Al2PAs (space group R3m, rhombohedral) by GFN1-xTB (tight binding) -> energy relative to the ordered Cm structure 1.894 meV/atom
CaCu2P2 (space group I4/mmm) by DFT (r2SCAN) -> density of states within about 0.2 eV of the Fermi energy 0.262 states/eV per atom
tetragonal BTO, +1% uniaxial strain along [100], other dimensions held by hybrid DFT (HSE06) -> calculated E_g 3.25 eV [experiment: unstrained BaTiO3 (tetragonal, P4mm): band gap 3.3 eV]
tungsten trifluoride (space group R-3c, rhombohedral) by DFT-PBE (remark: doubtful: it relaxed to a cell whose proportions differ from the given one's by over 8%) -> V/N 14.4 Å^3/atom
Zr2SrBaO6 (space group Fm-3m, cubic), -2.4% biaxial strain in the (001) plane by DFT (LDA) -> electron effective mass m* 0.46 m_e
Ta3Nb3Si2 (space group R32) by MACE-MPA-0 (machine-learned potential) -> Hill shear modulus 111.8 GPa, Young's modulus E in the Hill approximation 287.7 GPa, elastic stiffness c11 368.1 GPa, elastic stiffness c12 146.8 GPa, elastic stiffness c13 158.3 GPa, elastic stiffness c33 358.9 GPa
Cu2In2Bi (space group P3m1) by DFT-PBE -> density of states within about 0.2 eV of the Fermi energy 0.395 states/eV per atom
Ti2Cr2AgCuS8 (space group Imm2, orthorhombic), +3% uniaxial strain along [100] by CHGNet 0.3.0 (machine-learned potential) -> V/N 18.6 Å^3/atom
Zr3NbTi4Si8 (space group Pmm2), +0.8% biaxial strain in the (001) plane by DFT-PBE -> cell length a 3.768 Å, unit-cell parameter b 7.702 Å, cell length c 8.918 Å, crystal density 5.021 g/cc, average nearest-neighbor distance ⟨d_NN⟩ 2.666 Å, shortest Zr–X distance (X in the first shell) 2.738 Å
Lu2MgC2 (space group P-3m1, trigonal) by revPBE -> formation energy per atom -0.04 eV per atom
SrCaTiSnO6 (space group I-4), -1% biaxial strain in the (100) plane by PET-OMat-S (machine-learned potential) -> E_strained − E_unstrained 2.467 meV/atom, average in-plane stress (tensile positive) -3.171 GPa
PtPdGeSi (space group Pm, monoclinic), at 10 GPa by DFT-PBEsol -> calculated E_g 0.00 eV